DFT results

indium monophosphide (F-43m, No. 216), copper interstitial at the In-core Lomer edge dislocation, Burgers vector 1/2⟨110⟩, line along ⟨110⟩, glide plane (001), core structure: 5/7 ring, one defect per 16.7 Å of line / HSE06 on r2SCAN geometries (remark: the same calculation in r2SCAN missed its lab check in Si; includes the potential of a charged line, which depends on the cell; the crystal between the cell's cores is strongly sheared) / E<sub>b</sub> to the dislocation (E<sub>b</sub> > 0 attractive), E<sub>F</sub> − E<sub>VBM</sub> = 0.59 eV: 0.61 eV / E<sub>b</sub> to the dislocation (E<sub>b</sub> > 0 attractive), E<sub>F</sub> − E<sub>VBM</sub> = 0.91 eV: 0.61 eV
gallium monoarsenide (F-43m, No. 216), P_Ga at the As core of the 30° Shockley partial dislocation, Burgers vector 1/6⟨112⟩, line along ⟨110⟩, glide plane (111), core structure: glide set, with its core atoms paired along the line, one defect per 16.0 Å of line / r2SCAN (remark: this method missed its lab check in Si) / binding energy to the dislocation (positive = attractive) for a mid-gap Fermi level, charge state 0 at the core and +2 in the bulk: 0.87 eV / dislocation binding energy of the defect with charge +2, positive if attractive: 0.10 eV / dislocation binding energy of the defect with charge +1, positive if attractive: 0.34 eV / dislocation binding energy of the defect with charge 0, positive if attractive: 1.10 eV
gallium monophosphide (F-43m, No. 216), In_Ga at the P core of the 30° Shockley partial dislocation, Burgers vector 1/6⟨112⟩, line along ⟨110⟩, glide plane (111), core structure: glide set, with its core atoms paired along the line, one defect per 15.4 Å of line / HSE06 on r2SCAN geometries (remark: the same calculation in r2SCAN missed its lab check in Si) / dislocation binding energy of the defect with charge 0, positive if attractive: 0.25 eV
elemental silicon (Fd-3m, No. 227), K_i at the core of the undissociated screw dislocation, Burgers vector 1/2⟨110⟩, line along ⟨110⟩, core structure: glide set, reconstructed with a double period, one defect per 15.4 Å of line / r2SCAN (remark: this method missed its lab check; the core shifts or is rebuilt, so it depends on the defects' spacing) / dislocation binding energy of the defect with charge +1, positive if attractive: 4.93 eV
aluminium nitride (P6<sub>3</sub>mc, No. 186), H replacing N at a screw-type threading dislocation with a c-type Burgers vector, pure screw, b = [0001] along its own line, minimum-energy core found, single defect in a cell 10.0 Å long along the line / dielectric-dependent r2SCAN hybrid on r2SCAN geometries (remark: the same calculation in r2SCAN missed its lab check in Si) / binding energy to the dislocation (positive = attractive) for a mid-gap Fermi level, charge state 0 at the core and +2 in the bulk: 4.59 eV
carborundum (P6<sub>3</sub>mc, No. 186), substitutional Ni on the Si site at the Si-core 90° Shockley partial in the basal plane, 4H polytype, Burgers vector 1/3⟨1-100⟩, line along ⟨11-20⟩, glide plane (0001), core structure: glide set, with the single-period reconstruction, one defect per 12.3 Å of line / HSE06 on r2SCAN geometries (remark: the same calculation in r2SCAN missed its lab check in Si) / dislocation binding energy of the defect with charge -1, positive if attractive: 2.17 eV / dislocation binding energy of the defect with charge +1, positive if attractive: 3.42 eV / dislocation binding energy of the defect with charge 0, positive if attractive: 2.80 eV
elemental tantalum (Im-3m, No. 229), substitutional Re (Ta site) at the 1/2⟨111⟩ dislocation of screw character, dislocation with b = 1/2⟨111⟩ lying along ⟨111⟩, defect–image distance 8.5 Å along the line / PBEsol (remark: the same calculation in r2SCAN missed its lab check; only the best place tried, as it's hardly bound or is repelled) / dislocation binding energy E<sub>b</sub> (E<sub>b</sub> > 0 means attraction): -0.04 eV
GaSb (F-43m), Cd on Ga's site at the Sb core of the 90° Shockley partial, Burgers vector 1/6⟨112⟩, line along ⟨110⟩, glide plane (111), core structure: glide set, with the double-period reconstruction, one defect per 17.3 Å of line / r2SCAN (remark: this method missed its lab check in Si; includes the potential of a charged line, which depends on the cell) / E<sub>b</sub> to the dislocation (E<sub>b</sub> > 0 attractive), E<sub>F</sub> − E<sub>VBM</sub> = 0.07 eV: 0.60 eV / E<sub>b</sub> to the dislocation (E<sub>b</sub> > 0 attractive), E<sub>F</sub> − E<sub>VBM</sub> = 0.35 eV: 0.60 eV
platinum (Fm-3m, No. 225), interstitial H at the dislocation whose line lies at 60° to its 1/2⟨110⟩ Burgers vector, b = 1/2⟨110⟩, line direction ⟨110⟩, slip plane (111), defect spacing of 8.3 Å along the line / PBEsol (remark: the same calculation in r2SCAN missed its lab check in other metals) / dislocation binding energy E<sub>b</sub> (E<sub>b</sub> > 0 means attraction): 0.55 eV
gallium mononitride (P6<sub>3</sub>mc, No. 186), substitutional B on the Ga site at a pure-edge threading dislocation (b = a), Burgers vector 1/3⟨11-20⟩, line along [0001], glide plane (1-100), core structure: 8 ring, one defect per 10.4 Å of line / HSE06 on r2SCAN geometries (remark: the same calculation in r2SCAN missed its lab check in Si) / dislocation binding energy of the defect with charge 0, positive if attractive: 3.82 eV
Ge (Fd-3m), Ge vacancy at the 90° Shockley partial, Burgers vector 1/6⟨112⟩, line along ⟨110⟩, glide plane (111), core structure: glide set, with the single-period reconstruction, one defect per 16.1 Å of line / HSE06 on r2SCAN geometries (remark: the same calculation in r2SCAN missed its lab check in Si; an electronic state is unsure; may include the metastable core's own relaxation) / E<sub>b</sub> to the dislocation (E<sub>b</sub> > 0 attractive), E<sub>F</sub> − E<sub>VBM</sub> = 0.04 eV: 2.22 eV / E<sub>b</sub> to the dislocation (E<sub>b</sub> > 0 attractive), E<sub>F</sub> − E<sub>VBM</sub> = 0.61 eV: 1.77 eV
boron monoarsenide (F-43m, No. 216), P_B at the B core of the 30° Shockley partial dislocation, Burgers vector 1/6⟨112⟩, line along ⟨110⟩, glide plane (111), core structure: glide set, with its core atoms paired along the line, one defect per 13.5 Å of line / HSE06 on r2SCAN geometries (remark: the same calculation in r2SCAN missed its lab check in Si) / dislocation binding energy of the defect with charge 0, positive if attractive: 1.81 eV
wolfram (Im-3m, No. 229), substitutional Re (W site) at the 1/2⟨111⟩ dislocation of screw character, dislocation with b = 1/2⟨111⟩ lying along ⟨111⟩, defect–image distance 8.2 Å along the line / r2SCAN on PBEsol geometries (remark: this method missed its lab check) / dislocation binding energy E<sub>b</sub> (E<sub>b</sub> > 0 means attraction): 0.22 eV
aluminium antimonide (F-43m, No. 216), Au_Al at the Sb core of the 30° Shockley partial dislocation, Burgers vector 1/6⟨112⟩, line along ⟨110⟩, glide plane (111), core structure: glide set, with its core atoms paired along the line, one defect per 17.5 Å of line / dielectric-dependent r2SCAN hybrid on r2SCAN geometries (remark: the same calculation in r2SCAN missed its lab check in Si; includes the potential of a charged line, which depends on the cell) / binding energy to the dislocation (positive = attractive) for a mid-gap Fermi level, charge state -1 at the core and -2 in the bulk: 0.80 eV
molybdenum (Im-3m, No. 229), Mo-site Sc at an edge dislocation with b ∥ ⟨100⟩, b = ⟨100⟩, ξ ∥ ⟨011⟩, (011) glide plane, defect repeated periodically every 8.9 Å along the line / r2SCAN on PBEsol geometries (remark: this method missed its lab check in other metals) / dislocation binding energy E<sub>b</sub> (E<sub>b</sub> > 0 means attraction): 1.21 eV
zinc monosulfide (F-43m, No. 216), P_S at the Zn core of the 30° Shockley partial dislocation, Burgers vector 1/6⟨112⟩, line along ⟨110⟩, glide plane (111), core structure: glide set, unreconstructed, one defect per 15.2 Å of line / r2SCAN (remark: this method missed its lab check in Si; includes the potential of a charged line, which depends on the cell) / E<sub>b</sub> to the dislocation (E<sub>b</sub> > 0 attractive), E<sub>F</sub> − E<sub>VBM</sub> = 0.99 eV: 0.84 eV / E<sub>b</sub> to the dislocation (E<sub>b</sub> > 0 attractive), E<sub>F</sub> − E<sub>VBM</sub> = 1.88 eV: 0.84 eV